DFT results

| crystal | case | method | remark | s-orbital spin population in the atom's PAW sphere [electrons] | p component of the local spin magnetization in the PAW sphere [electrons] | net spin of d character in the atom's projector augmented-wave sphere [electrons] |
|---|---|---|---|---|---|---|
| InGaZnO<sub>4</sub> (amorphous, low density, 4.75 g/cm³) | Ga atom (neighbours O at 1.80, 1.85, 1.91 and 1.92 Å; nearest metal Zn at 2.81 Å; 4.33 Å from the defect) at an O vacancy (charge +1; the missing O was bonded to 3 In; nearest metals In at 2.0 Å, In at 2.3 Å, In at 2.4 Å, Ga at 3.3 Å and Ga at 3.7 Å) | HSE06 on r2SCAN geometries | a learned potential made the glass; this form is never the stable one in HSE06 | 0.005 | 0.009 | 0.002 |